DFT results

Crystal	Case	Method	Remark	Segregation energy E_seg with respect to the same type of site at a depth of 4.2 Å (negative if this site is favoured) [eV]
W in place of one Si atom in the top plane of the Si-terminated MnP-type RhSi(011) surface	b < a < c setting	BEEF-vdW on rescaled rev-vdW-DF2 geometries	the same calculation in rev-vdW-DF2 missed its lab check on pure metals; magnetic, but relaxed without spin; reference state: a whole plane shifted sideways, so it may depend on the slab's size	0.20